crystal	space group	case	theory	remark	result
2H-niobium disulfide	-	In substituting for Nb, 1 of 8 replaced	PBEsol	-	density of states within about 0.4 eV of the Fermi level 0.652 states/eV per atom
Nb1 S6 Se4 Sn4	P3m1	P substituting for Se (site 3 of 4), 1 of 12 replaced	HSE06+D3(BJ)	doubtful: it includes the strain energy of another functional's geometry	substitution energy 2.12 eV